Simulation summary

Formula & Space group & Method & Result \\
\hline
Ga$_{2}$YLuBa$_{4}$O$_{10}$ & P$\bar{1}$ & r²SCAN & net magnetic moment μ 0.00 μB/atom \\
TaTiO$_{2}$ & R$\bar{3}$m & SCAN & V/N 11.7 Å³ per atom \\